α-cristobalite SiO$_2$ (101) with silanol number α$_{OH}$ = 4.9 nm⁻² (single silanols), surface O atom (bonded to H and Si, and to Ti of the adsorbate; donating an H bond to O; level with the adsorbate-free surface's top heavy atom) beside intact adsorbed TiBr4, coverage 0.61 per nm² by r²SCAN+rVV10 → oxygen–hydrogen bond length 0.98 Å, oxygen–silicon bond length 1.66 Å, O–Ti bond length to the adsorbate 2.24 Å, H···acceptor distance of the hydrogen bond donated to O 2.18 Å
(0001)-oriented α-Al$_2$O$_3$ with its surface hydroxylated to 15.3 bridging OH per nm², surface O atom (bonded to H and 2 Al, and to Ga of the adsorbate; donating an H bond to O; 0.2 Å above the adsorbate-free surface's top heavy atom) beside the adsorbed product of the step O-H* + GaEt3 → O-GaEt2* + C2H6, coverage 0.73 per nm² by r²SCAN+rVV10 (remark: the product may have lower forms) → oxygen–hydrogen bond length 0.97 Å, min. O-Al bond distance 1.89 Å, maximum bond distance r$_{max}$(O–Al) 2.07 Å, O–Ga bond length to the adsorbate 2.11 Å, H···acceptor distance of the hydrogen bond donated to O 1.95 Å